Formula; System; Theory; Remark; Unit-cell parameter a [Å]
rock salt GaN with Zn on 8.33% of the cation sites and Zr on 8.33% of the cation sites; stress-free, one quasi-random Ga40Zn4Zr4N48 cell; LDA; not checked against measurements; 4.233